Simulation summary

- In4AsP3 (P-43m), interstitial F, an ordered alloy: r²SCAN+rVV10 Q_Bader(F), q = -1 -0.85 e
- gas-phase dissociation GaMe2(NC4H8)⁻ → GaMe(NC4H8) + CH3⁻, ligand: pyrrolidino: ωB97M-V//ωB97X-D3(BJ) (remark: not checked against measurements; the ion is at best metastable) D(0 K) 3.06 eV